Calculated properties

We ran DFT (r2SCAN) on Ag3In3GaSb (Pm) (on the lattice of Ag3In3SnSb) and found that its average nearest-neighbor distance ⟨d_NN⟩ is 2.794 Å and its ⟨d_NN⟩ (Ga site, 10-fold coordination) is 3.204 Å.
We ran DFT (PBEsol) on a two-dimensional crystal of copper oxide (CuO) and found that its average nearest-neighbor distance ⟨d_NN⟩ is 1.932 Å, its vertical distance between the top and bottom atoms is 0.527 Å, its a-axis lattice constant is 3.829 Å and its ⟨d_NN⟩ (Cu site, 4-fold coordination) is 1.932 Å.
We ran DFT (PBE) on TiO2-B (ε = +3.6% along [001], all other strain components zero) and found that its average nearest-neighbor distance ⟨d_NN⟩ is 1.871 Å, its distance from titanium to the closest atom in its first coordination shell is 1.788 Å and its longest Ti bond length in the first coordination shell is 2.260 Å.
When TiTaRu2 (P4/mmm) (+2% uniaxial strain along [001], other dimensions held) is calculated with DFT (PBE), the average nearest-neighbor distance ⟨d_NN⟩ is 2.709 Å, the distance from ruthenium to the closest atom in its first coordination shell is 2.692 Å and the longest Ru bond length in the first coordination shell is 3.331 Å.
We ran DFT (PBE) on the Cu-Ni-Sn compound CuNiSn (I4/mmm, #139) (same cell size and shape as CuAuSn) and found that its average nearest-neighbor distance ⟨d_NN⟩ is 2.671 Å and its ⟨d_NN⟩ (Ni site, 9-fold coordination) is 2.801 Å.
We ran DFT (PBEsol) on ordered RuSi0.25Ge0.75 (R3, #146) (same cell size and shape as Co4SiGe3) and found that its average nearest-neighbor distance ⟨d_NN⟩ is 2.342 Å and its ⟨d_NN⟩ (Ru site, 13-fold coordination) is 2.588 Å.
We ran DFT (PBEsol) on ordered In0.5GaAl0.5O3 (Cm, #8) (ε = +3% along [010], all other strain components zero) and found that its average nearest-neighbor distance ⟨d_NN⟩ is 1.890 Å, its distance from oxygen to the closest atom in its first coordination shell is 1.833 Å and its longest O bond length in the first coordination shell is 2.219 Å.
When titanium iridium oxide (TiIrO4) (P2_1/c, #14) (ε = -1.5% along [001], all other strain components zero) is calculated with DFT (PBEsol), the average nearest-neighbor distance ⟨d_NN⟩ is 1.933 Å, the distance from oxygen to the closest atom in its first coordination shell is 1.928 Å and the longest O bond length in the first coordination shell is 2.010 Å.
We ran DFT (LDA) on HMnO2 (P21/c) (+3% uniaxial strain along [100], other dimensions held) and found that its average nearest-neighbor distance ⟨d_NN⟩ is 1.363 Å, its distance from oxygen to the closest atom in its first coordination shell is 1.097 Å and its longest O bond length in the first coordination shell is 1.361 Å.
We ran DFT (PBEsol) on ordered VSi1.5Ge0.5 (Amm2, #38) (same cell size and shape as W2Si3Ge) and found that its average nearest-neighbor distance ⟨d_NN⟩ is 2.595 Å and its ⟨d_NN⟩ (V site, 10-fold coordination) is 2.634 Å.
When lanthanum scandium oxide (LaScO3) (P3m1, #156) (same cell size and shape as LaLuO3) is calculated with DFT (PBE), the average nearest-neighbor distance ⟨d_NN⟩ is 2.268 Å and the average distance from the Sc site to the atoms in its nearest-neighbour shell is 2.247 Å.
We ran DFT (PBE) on 3C-SiC (F-43m, #216) ((001) biaxial strain, ε_∥ = +3%, ε_⊥ = 0) and found that its average nearest-neighbor distance ⟨d_NN⟩ is 1.938 Å, its distance from silicon to the closest atom in its first coordination shell is 1.938 Å and its longest Si bond length in the first coordination shell is 1.938 Å.
We ran DFT (PBEsol) on bismutocolumbite (NbBiO4) (+3% shear deformation between [100] and [010]) and found that its average nearest-neighbor distance ⟨d_NN⟩ is 1.949 Å, its distance from bismuth to the closest atom in its first coordination shell is 2.143 Å and its longest Bi bond length in the first coordination shell is 2.322 Å.
When the Fe-Co-Ni compound Fe5Co3Ni2 (Cmmm, #65) ((001) biaxial strain, ε_∥ = +2%, ε_⊥ = 0) is calculated with DFT (PBEsol), the average nearest-neighbor distance ⟨d_NN⟩ is 2.480 Å, the distance from cobalt to the closest atom in its first coordination shell is 2.474 Å and the longest Co bond length in the first coordination shell is 2.612 Å.
When Sb2SSeI2 (Pmn2_1, #31) (+5.4% shear deformation between [100] and [001]) is calculated with PBE+D3(BJ), the average nearest-neighbor distance ⟨d_NN⟩ is 2.754 Å, the distance from iodine to the closest atom in its first coordination shell is 3.102 Å and the longest I bond length in the first coordination shell is 3.184 Å.
When a two-dimensional crystal of SnHf3Se2S6 (both in-plane lattice constants changed by +3%) is calculated with DFT (PBEsol), the average nearest-neighbor distance ⟨d_NN⟩ is 2.585 Å, the vertical distance between the top and bottom atoms is 3.189 Å, the distance from hafnium to the closest atom in its first coordination shell is 2.553 Å and the longest Hf bond length in the first coordination shell is 2.699 Å.